Simulation summary

| Formula | Space group | Case | Theory | Remark | Result | experiment |
|---|---|---|---|---|---|---|
| Hf2Ti4CN5 | P3m1 | - | DFT-HSE06 | doubtful: it includes the strain energy of another functional's geometry | formation energy -1.66 eV per atom | - |
| ZnTe | P6422 | -2.4% biaxial strain in the (11-20) plane | DFT-HSE06 | - | calculated band gap 1.24 eV | unstrained ZnTe (F-43m): band gap 2.3 eV (300 K) |
| Al2BiSbO8 | Cmmm | - | DFT-HSE06 | - | volume 10.6 Å³ per atom | - |
| InLuS2 | No. 160 | - | DFT-PBEsol | - | calculated smallest direct gap 1.639 eV | - |